At the r2SCAN level, Y4RuGe8 (P-1, no. 2) shows a G-modulus of 58 GPa and an E-modulus of 142 GPa.
According to r²SCAN, from the Fermi surface, GaAl2C (P6_3/mmc, no. 194) has a mean plasma energy ħω_p of 5.64 eV.
According to r2SCAN, Cu3BSe4 (I-42m, no. 121) has a formation energy per atom of -0.23 eV per atom.
At the MPB, on r²SCAN with the gap of HSE06 level, Ba3MgTiWO9 (P6_3mc, no. 186) shows a minimum pitch between two waveguides at 450 nm of 729 nm.